r2SCAN with HSE06 band edges run on zinc-blende GeSi in F-43m, interstitial W, in the growth that favours it most finished: formation energy with Fermi level in mid gap = 4.84 eV